1. CaF4Zn (I4_1/a): HSE06 hybrid DFT calculated E_g 7.75 eV
2. F6MoNaRb2 (Fm-3m), gap: HSE06, wavelength: 589, thickness: 500: r2SCAN with independent particles and HSE06's gap, at 589 nm real part of the refractive index at 589 nm (provided the direct gap exceeds the photon energy) 1.50, birefringence Δn at 589 nm for a photon energy below the direct gap 0.000
3. BMgNi (Pnma): DFT (PBE) net spin moment 0.00 Bohr magnetons per atom
4. Cl6CrRu (P2/c), double counting: following, kelvin: 600: PBEsol+DMFT at 600 K, paramagnetic maximum persistent local magnetic moment along one axis in the paramagnetic state (DMFT) 3.1 μB, largest DMFT instantaneous on-site magnetic moment (z component) 3.22 μB